DFT results

| Formula | Theory | Remark | log10 of the rate constant for desorption in s⁻¹ at 200 °C | log10 of the rate constant for desorption in s⁻¹ at 300 °C | log10 of the rate constant for desorption in s⁻¹ at 400 °C |
|---|---|---|---|---|---|
| Al(EtCp)Cl2 adsorbed on Al-terminated Ni2Al3(10-11) | detailed balance with unit sticking on r²SCAN+rVV10//rev-vdW-DF2 | the same calculation in rev-vdW-DF2 missed its lab check on binding energies | -8.8 | -4.3 | -1.2 |